First-principles data

At the HSE12s level, a sheet of PuOI (P4/nmm) (2 layers) shows a largest atomic spin magnetic moment of 4.966 Bohr magnetons.